{"formula": "BaO4", "sg": "No. 15", "xc": "DFT (r2SCAN)", "mean bond length at the Ba site for 14-fold coordination [Å]": 2.919}